Simulation summary

scalar-relativistic r²SCAN gives a single gas-phase pair of neutral C and Sb atoms (lowest electronic state found, unrestricted calculation) a difference between the numbers of majority- and minority-spin electrons at 1.8 Å of 1.

scalar-relativistic MP2 predicts that a single gas-phase pair of neutral Mg and Tc atoms (lowest electronic state found, unrestricted calculation) (remark: unlike r2SCAN's) has a difference between the numbers of majority- and minority-spin electrons at 0.6 Å of 3 and a difference between the numbers of majority- and minority-spin electrons at 2.2 Å of 5.

scalar-relativistic LDA gives a single gas-phase pair of neutral S and Ti atoms (lowest electronic state found, unrestricted calculation) (remark: unlike r2SCAN's) a difference between the numbers of majority- and minority-spin electrons at 1.6 Å of 0.00.

scalar-relativistic r²SCAN gives an isolated pair of neutral H and Ru atoms (lowest electronic state found, spin-unrestricted) a difference between the numbers of majority- and minority-spin electrons at 1.2 Å of 3 and a difference between the numbers of majority- and minority-spin electrons at 1.3 Å of 3.

scalar-relativistic r²SCAN gives a single gas-phase pair of neutral Br and Cs atoms (lowest electronic state found, unrestricted calculation) a difference between the numbers of majority- and minority-spin electrons at 1.4 Å of 2, a difference between the numbers of majority- and minority-spin electrons at 1.5 Å of 0.00, a difference between the numbers of majority- and minority-spin electrons at 1.6 Å of 0.00, a difference between the numbers of majority- and minority-spin electrons at 1.8 Å of 0.00, a difference between the numbers of majority- and minority-spin electrons at 2 Å of 0.00 and a difference between the numbers of majority- and minority-spin electrons at 2.2 Å of 0.00.

scalar-relativistic CCSD(T) gives a single gas-phase pair of neutral O and K atoms (lowest electronic state found, unrestricted calculation) (remark: unlike r2SCAN's) a difference between the numbers of majority- and minority-spin electrons at 0.15 Å of 1, a difference between the numbers of majority- and minority-spin electrons at 0.2 Å of 1, a difference between the numbers of majority- and minority-spin electrons at 0.25 Å of 1 and a difference between the numbers of majority- and minority-spin electrons at 0.3 Å of 1.

scalar-relativistic MP2 predicts that a single gas-phase pair of neutral Al and As atoms (lowest electronic state found, unrestricted calculation) (remark: unlike r2SCAN's) has a difference between the numbers of majority- and minority-spin electrons at 0.3 Å of 0.00, a difference between the numbers of majority- and minority-spin electrons at 0.35 Å of 0.00 and a difference between the numbers of majority- and minority-spin electrons at 2 Å of 0.00.

scalar-relativistic Hartree-Fock predicts that a single gas-phase pair of neutral Fe and Rb atoms (lowest electronic state found, unrestricted calculation) (remark: unlike r2SCAN's) has a difference between the numbers of majority- and minority-spin electrons at 2.4 Å of 5 and a difference between the numbers of majority- and minority-spin electrons at 2.6 Å of 5.

scalar-relativistic r²SCAN gives a single gas-phase pair of neutral V and W atoms (lowest electronic state found, unrestricted calculation) a difference between the numbers of majority- and minority-spin electrons at 0.7 Å of 1, a difference between the numbers of majority- and minority-spin electrons at 0.8 Å of 1, a difference between the numbers of majority- and minority-spin electrons at 0.9 Å of 1, a difference between the numbers of majority- and minority-spin electrons at 1 Å of 1, a difference between the numbers of majority- and minority-spin electrons at 1.1 Å of 1 and a difference between the numbers of majority- and minority-spin electrons at 1.2 Å of 1.

scalar-relativistic r²SCAN gives an isolated pair of neutral As and Br atoms (lowest electronic state found, spin-unrestricted) a difference between the numbers of majority- and minority-spin electrons at 2 Å of 2 and a difference between the numbers of majority- and minority-spin electrons at 2.2 Å of 2.

scalar-relativistic r²SCAN predicts that a single gas-phase pair of neutral Mg and Lu atoms (lowest electronic state found, unrestricted calculation) has a difference between the numbers of majority- and minority-spin electrons at 0.25 Å of 1, a difference between the numbers of majority- and minority-spin electrons at 0.3 Å of 1, a difference between the numbers of majority- and minority-spin electrons at 0.35 Å of 1, a difference between the numbers of majority- and minority-spin electrons at 0.4 Å of 1, a difference between the numbers of majority- and minority-spin electrons at 0.45 Å of 1 and a difference between the numbers of majority- and minority-spin electrons at 0.5 Å of 1.

scalar-relativistic LDA gives an isolated pair of neutral Al and Fe atoms (lowest electronic state found, spin-unrestricted) (remark: unlike r2SCAN's) a difference between the numbers of majority- and minority-spin electrons at 1.2 Å of 1 and a difference between the numbers of majority- and minority-spin electrons at 1.3 Å of 1.

scalar-relativistic r²SCAN predicts that a single gas-phase pair of neutral F and Rh atoms (lowest electronic state found, unrestricted calculation) has a difference between the numbers of majority- and minority-spin electrons at 0.2 Å of 2, a difference between the numbers of majority- and minority-spin electrons at 0.25 Å of 2, a difference between the numbers of majority- and minority-spin electrons at 0.3 Å of 2, a difference between the numbers of majority- and minority-spin electrons at 0.35 Å of 2, a difference between the numbers of majority- and minority-spin electrons at 0.4 Å of 2 and a difference between the numbers of majority- and minority-spin electrons at 0.45 Å of 2.

scalar-relativistic r²SCAN predicts that a single gas-phase pair of neutral Ti and Ni atoms (lowest electronic state found, unrestricted calculation) has a difference between the numbers of majority- and minority-spin electrons at 1.4 Å of 2, a difference between the numbers of majority- and minority-spin electrons at 1.5 Å of 2, a difference between the numbers of majority- and minority-spin electrons at 1.6 Å of 2 and a difference between the numbers of majority- and minority-spin electrons at 1.8 Å of 2.

scalar-relativistic r²SCAN gives a single gas-phase pair of neutral Ne and Ti atoms (lowest electronic state found, unrestricted calculation) (remark: spin-contaminated, so the true ground state's may differ) a difference between the numbers of majority- and minority-spin electrons at 0.2 Å of 0.00, a difference between the numbers of majority- and minority-spin electrons at 0.45 Å of 0.00 and a difference between the numbers of majority- and minority-spin electrons at 1.6 Å of 2.

scalar-relativistic r²SCAN predicts that a single gas-phase pair of neutral Tc and Os atoms (lowest electronic state found, unrestricted calculation) (remark: spin-contaminated, so the true ground state's may differ) has a difference between the numbers of majority- and minority-spin electrons at 0.35 Å of 1 and a difference between the numbers of majority- and minority-spin electrons at 0.8 Å of 3.

scalar-relativistic MP2 gives a single gas-phase pair of neutral Sn and Lu atoms (lowest electronic state found, unrestricted calculation) (remark: unlike r2SCAN's) a difference between the numbers of majority- and minority-spin electrons at 2.4 Å of 3.

scalar-relativistic r²SCAN predicts that a single gas-phase pair of neutral As and Se atoms (lowest electronic state found, unrestricted calculation) has a difference between the numbers of majority- and minority-spin electrons at 2 Å of 1.

scalar-relativistic r²SCAN gives a single gas-phase pair of neutral N and Ag atoms (lowest electronic state found, unrestricted calculation) a difference between the numbers of majority- and minority-spin electrons at 0.15 Å of 2, a difference between the numbers of majority- and minority-spin electrons at 0.2 Å of 2, a difference between the numbers of majority- and minority-spin electrons at 0.25 Å of 2, a difference between the numbers of majority- and minority-spin electrons at 0.3 Å of 2, a difference between the numbers of majority- and minority-spin electrons at 0.35 Å of 2 and a difference between the numbers of majority- and minority-spin electrons at 0.4 Å of 2.

scalar-relativistic r²SCAN predicts that a single gas-phase pair of neutral Si and Rb atoms (lowest electronic state found, unrestricted calculation) has a difference between the numbers of majority- and minority-spin electrons at 1.8 Å of 1, a difference between the numbers of majority- and minority-spin electrons at 2 Å of 1, a difference between the numbers of majority- and minority-spin electrons at 2.2 Å of 3, a difference between the numbers of majority- and minority-spin electrons at 2.4 Å of 3 and a difference between the numbers of majority- and minority-spin electrons at 2.6 Å of 3.

scalar-relativistic r²SCAN predicts that an isolated pair of neutral Pd and Au atoms (lowest electronic state found, spin-unrestricted) has a difference between the numbers of majority- and minority-spin electrons at 0.4 Å of 3, a difference between the numbers of majority- and minority-spin electrons at 0.6 Å of 1, a difference between the numbers of majority- and minority-spin electrons at 0.7 Å of 1, a difference between the numbers of majority- and minority-spin electrons at 0.8 Å of 1, a difference between the numbers of majority- and minority-spin electrons at 0.9 Å of 1 and a difference between the numbers of majority- and minority-spin electrons at 1 Å of 1.

scalar-relativistic LDA predicts that a single gas-phase pair of neutral Ti and Ir atoms (lowest electronic state found, unrestricted calculation) (remark: unlike r2SCAN's) has a difference between the numbers of majority- and minority-spin electrons at 0.45 Å of 1.

scalar-relativistic r²SCAN predicts that an isolated pair of neutral Cl and Fe atoms (lowest electronic state found, spin-unrestricted) has a difference between the numbers of majority- and minority-spin electrons at 0.5 Å of 1, a difference between the numbers of majority- and minority-spin electrons at 0.6 Å of 1, a difference between the numbers of majority- and minority-spin electrons at 0.7 Å of 1, a difference between the numbers of majority- and minority-spin electrons at 0.8 Å of 1, a difference between the numbers of majority- and minority-spin electrons at 0.9 Å of 1 and a difference between the numbers of majority- and minority-spin electrons at 1 Å of 3.

scalar-relativistic Hartree-Fock gives a single gas-phase pair of neutral Kr and Cs atoms (lowest electronic state found, unrestricted calculation) (remark: unlike r2SCAN's) a difference between the numbers of majority- and minority-spin electrons at 0.5 Å of 5, a difference between the numbers of majority- and minority-spin electrons at 1 Å of 3 and a difference between the numbers of majority- and minority-spin electrons at 1.4 Å of 3.

scalar-relativistic r²SCAN predicts that a single gas-phase pair of neutral La and Tl atoms (lowest electronic state found, unrestricted calculation) has a difference between the numbers of majority- and minority-spin electrons at 0.4 Å of 0.00, a difference between the numbers of majority- and minority-spin electrons at 0.45 Å of 0.00, a difference between the numbers of majority- and minority-spin electrons at 0.5 Å of 0.00, a difference between the numbers of majority- and minority-spin electrons at 0.6 Å of 0.00, a difference between the numbers of majority- and minority-spin electrons at 0.7 Å of 4 and a difference between the numbers of majority- and minority-spin electrons at 0.8 Å of 0.00.

scalar-relativistic r²SCAN predicts that a single gas-phase pair of neutral Mg and Al atoms (lowest electronic state found, unrestricted calculation) has a difference between the numbers of majority- and minority-spin electrons at 2.4 Å of 1 and a difference between the numbers of majority- and minority-spin electrons at 2.6 Å of 1.

scalar-relativistic PBE0 gives an isolated pair of neutral S and Y atoms (lowest electronic state found, spin-unrestricted) (remark: unlike r2SCAN's) a difference between the numbers of majority- and minority-spin electrons at 1.3 Å of 1.

scalar-relativistic r²SCAN gives an isolated pair of neutral Hg atoms (lowest electronic state found, spin-unrestricted) (remark: spin-contaminated, so the true ground state's may differ) a difference between the numbers of majority- and minority-spin electrons at 0.5 Å of 0.00.

scalar-relativistic r²SCAN predicts that an isolated pair of neutral Sc and Lu atoms (lowest electronic state found, spin-unrestricted) has a difference between the numbers of majority- and minority-spin electrons at 1.3 Å of 4, a difference between the numbers of majority- and minority-spin electrons at 1.4 Å of 4, a difference between the numbers of majority- and minority-spin electrons at 1.5 Å of 4, a difference between the numbers of majority- and minority-spin electrons at 1.6 Å of 4, a difference between the numbers of majority- and minority-spin electrons at 1.8 Å of 4 and a difference between the numbers of majority- and minority-spin electrons at 2 Å of 4.

scalar-relativistic r²SCAN predicts that a single gas-phase pair of neutral N and Ni atoms (lowest electronic state found, unrestricted calculation) has a difference between the numbers of majority- and minority-spin electrons at 0.9 Å of 3, a difference between the numbers of majority- and minority-spin electrons at 1 Å of 3, a difference between the numbers of majority- and minority-spin electrons at 1.1 Å of 3, a difference between the numbers of majority- and minority-spin electrons at 1.2 Å of 3, a difference between the numbers of majority- and minority-spin electrons at 1.3 Å of 3 and a difference between the numbers of majority- and minority-spin electrons at 1.4 Å of 3.

scalar-relativistic r²SCAN gives an isolated pair of neutral Na and Tl atoms (lowest electronic state found, spin-unrestricted) (remark: spin-contaminated, so the true ground state's may differ) a difference between the numbers of majority- and minority-spin electrons at 1 Å of 2.

scalar-relativistic Hartree-Fock predicts that a single gas-phase pair of neutral S and Ir atoms (lowest electronic state found, unrestricted calculation) (remark: unlike r2SCAN's) has a difference between the numbers of majority- and minority-spin electrons at 1.2 Å of 3 and a difference between the numbers of majority- and minority-spin electrons at 1.6 Å of 3.